{"compound": "γ-triphosphorus pentanitride", "system": "[100] axis strained uniaxially by -3%", "method": "DFT-HSE06", "calculated direct gap Eg,dir [eV]": 4.889}
{"compound": "Ag2AcLaSe4", "space_group": "P2/m, #10", "method": "DFT-HSE06", "calculated direct gap Eg,dir [eV]": 2.879, "GH [GPa]": 10.47, "VRH-averaged elastic modulus E [GPa]": 29.34, "Poisson's ratio νH in the Hill approximation": 0.401, "vL (polycrystal) [km s⁻¹]": 3.033, "polycrystalline transverse sound velocity [km s⁻¹]": 1.233}
{"compound": "CaGa2Bi2O7", "space_group": "R32", "method": "DFT-HSE06", "calculated direct gap Eg,dir [eV]": 4.541}
{"compound": "Cs2CaCd2Se4", "space_group": "C2/m, #12", "method": "B1WC", "calculated direct gap Eg,dir [eV]": 2.442}
{"compound": "SnGeTiO6", "space_group": "P312", "system": "on the lattice of SnGeSiO6", "method": "optB88-vdW", "calculated direct gap Eg,dir [eV]": 2.951}
{"compound": "Rb2AgNbO4", "space_group": "I-42m, #121", "method": "sX-LDA", "calculated direct gap Eg,dir [eV]": 3.732}
{"compound": "Ba4Hf3O10", "space_group": "I4/mmm", "method": "DFT-HSE06", "calculated direct gap Eg,dir [eV]": 5.298}
{"compound": "SrN3Br", "space_group": "P21/m", "method": "DFT-r2SCAN", "calculated direct gap Eg,dir [eV]": 4.419}